Calculated properties

AsInSn [Imm2, orthorhombic] by r²SCAN+rVV10 → formation energy from the elements -0.2 eV/atom
Cu2CdGeTe3Se [Cm] by r²SCAN → formation energy from the elements -0.3 eV/atom